optB86b-vdW predicts that La1 Ni1 Zr2 (#123) has a density of states within about 0.2 eV of the Fermi energy of 1.302 states/eV per atom and an average electron speed at the Fermi level of 2.515 10⁵ m/s.